According to r2SCAN, Ba2GaSn6 in Fm-3m has a closest Ga–Sn contact distance of 2.99 Å and a closest Ba–Sn contact distance of 3.70 Å.